First-principles data

Within optB88-vdW//rev-vdW-DF2, the reaction C2H5* → C2H4* + H* on Rh(100) (remark: the same calculation in rev-vdW-DF2 missed its lab check) is found to have an activation barrier relative to the adsorbed reactant of 0.28 eV. Within r2SCAN molecular dynamics, one impact of a neutral 25 eV H atom on amorphous SiO2 with 4.1 Si-CH3 per nm² (incident along the normal, aimed at a point 0.1 Å from the highest Si atom, on a line that passes 1.28 Å from H 1.7 Å above the top and 1.40 Å from C 0.8 Å above the top, slab at 0 K, depths below the host's highest atom, negative above it) (remark: the pseudopotentials make the closest collision's repulsion too low; one trajectory, not a mean; a learned potential made the glass) is found to have an Ek(projectile) at t = 5.8 fs of 12.40 eV, an Ek(projectile) at t = 6.4 fs of 0.82 eV, an Ek(projectile) at t = 7.5 fs of 17.67 eV, an Ek(projectile) at t = 8.5 fs of 21.06 eV, an Ek(projectile) at t = 10.5 fs of 22.07 eV and an Ek(projectile) at t = 11.5 fs of 22.09 eV. 3C-SiC (F-43m) with Mg on 3.12% of the C sites (1.5×10²¹ cm⁻³) (periodic array of neutral dopants, at the undoped r2SCAN lattice, site symmetry 3m, no spin-orbit coupling) was studied in TASK on r2SCAN geometries (remark: not checked against measurements; another form is close in energy, and other methods may prefer it), where its shift with doping of the lowest-lying state of the split conduction band minimum (CBM) equals -0.434 eV, its CB-edge spectral weight in the lowest split level equals 17 %, its doping-induced shift of the second-lowest level of the split conduction band edge equals -0.013 eV, its spectral weight of the first excited sublevel of the split conduction band minimum (CBM) equals 48 %, its ΔE on doping (3rd-lowest sublevel of the split CB edge) equals 0.061 eV and its spectral weight of the third-lowest split conduction-band-edge level equals 31 %. a Pca2_1 ZrO2 (100) slab in vacuum (3 cation layers) (uncapped clean surfaces, c-axis polar) was studied in r2SCAN+rVV10 (remark: not checked against measurements; it may have no barrier to the lower form; only metastable), where its surface energy σ (mean of both faces) equals 2.15 J/m2, its E_rel (reference: bulk monoclinic P21/c) equals 1187.7 meV per cation, its relative energy (vs. this slab's lowest-energy structure found) equals 270 meV per cation and its unsigned vacuum potential jump ΔV_vac between opposite faces equals 0.23 eV. Within rev-vdW-DF2, the reaction SiH3SiH2* → SiH3* + SiH2* on Ru/Si-terminated CsCl-type RuSi(110) precovered with 8.2 Si per nm² (0.97 nm² cell) (remark: this method missed its lab check on clean surfaces' barriers; the clean surface's value is doubtful) is found to have a coverage-induced shift of the transition-state energy from its clean-surface value, both relative to the gas phase of 0.79 eV. Within ωB97X-D3(BJ), the product complex of the gas-phase protolysis Ru(MeCp)2 + HCl → Ru(MeCp)Cl + MeCpH (singlet; MeCpH: 1-methylcyclopentadiene) is found to have a H–C distance (bond formed in the reaction) of 1.09 Å and a Mayer bond order of the H–C bond formed in the reaction of 0.94. C on N's site next to Hf on Al's site in wurtzite AlN (P63mc) (charge -1, spin 1/2, about Cs symmetry, nucleus: Al with 1 C at 1.90 Å and 3 N at 1.90 to 1.91 Å, 3.22 Å from the atom with the most spin) was studied in HSE06, where its e²qQ/h of ²⁷Al equals -7.27 MHz, its electric field gradient asymmetry parameter equals 0.11, its ∫(ρ↑ − ρ↓) dV over the atom's Voronoi cell equals 0.006 electrons, its atomic s spin population ρs (PAW sphere) equals 0.003 electrons and its p-projected spin magnetization within the atom's PAW sphere equals 0.002 electrons. Within PBEsol on HSE06 geometries, the Ga_Ge–V_Ge pair in Ge (at the measured lattice, charge 0, spin 1/2, about Cs symmetry, nucleus: Ge with 4 Ge at 2.45 to 2.47 Å, 4.15 Å from the atom with the most spin) (remark: sensitive to the k-mesh; rough, as it's sensitive to the k-mesh; the isotropic part lacks core polarization) is found to have an isotropic ⁷³Ge hyperfine constant of -12.2 MHz and an anisotropic ⁷³Ge hyperfine coupling constant b (A∥ = a + 2b) of -1.25 MHz. Ge interstitial at the Lomer dislocation in cubic Si (Fd-3m) (Burgers vector 1/2⟨110⟩, line along ⟨110⟩, glide plane (001), core structure: 5/7 ring, one defect per 15.4 Å of line) was studied in HSE06 on r2SCAN geometries (remark: the same calculation in r2SCAN missed its lab check; the crystal between the cell's cores is strongly sheared), where its binding energy to the dislocation (positive = attractive) for a mid-gap Fermi level, charge state 0 at the core and +2 in the bulk equals 2.39 eV, its dislocation binding energy of the defect with charge 0, positive if attractive equals 2.49 eV and its dislocation binding energy of the defect with charge -1, positive if attractive equals 2.91 eV. An N atom (bonded to 2 C and Ti, and to Ga of the surface; one of 2 alike) of intact adsorbed Ti(NMe2)4 on clean (10-10) surface of GaN (coverage 1.01 × 10¹⁴ cm⁻²) was studied in HSE06 ΔSCF on r2SCAN+rVV10 geometries (remark: its lab check passed, but had no case like this; partly dissociated, with a bond stretched by over 18%), where its N 1s BE (vs. E_vac of the adsorbate-free surface, one-point calibration to experiment) equals 403.59 eV and its N 1s chemical shift referenced to the substrate's own N 1s line equals 1.80 eV. a bilayer of SnSSe (S-Sn-Se from the bottom) on GaSe with its upper layer shifted 1/6 of the cell's long diagonal from AbbA AbC stacking (sites lettered bottom to top, anions in capitals, strained to a common lattice, AbbA BcA at 1/3) was studied in r2SCAN+rVV10 (remark: not checked against measurements), where its ΔE_stack (reference: AbbA BcA) equals 49.03 meV per unit cell, its vertical distance between the nearest atomic planes of adjacent layers equals 3.560 Å and its potential step ΔV (upper minus lower vacuum) equals 256.8 mV. An O atom (neighbours In at 2.13 Å (which has 5 O), In at 2.14 Å (5 O), In at 2.29 Å (5 O), In at 2.29 Å (5 O); 2.79 Å from the defect) at an O vacancy (charge +2; the missing O was bonded to 3 In and 1 Zn; nearest metals In at 2.0 Å, Zn at 2.2 Å, In at 2.2 Å, In at 2.9 Å and Zn at 3.1 Å) in amorphous phase of In-Ga-Zn-O with 10:1:1 cation stoichiometry was studied in r2SCAN (remark: such values missed their lab check; a learned potential made the glass; includes a lasting rearrangement of the glass), where its ¹⁷O quadrupole coupling constant (C_Q) equals 2.39 MHz and its quadrupolar asymmetry parameter ηQ equals 0.39.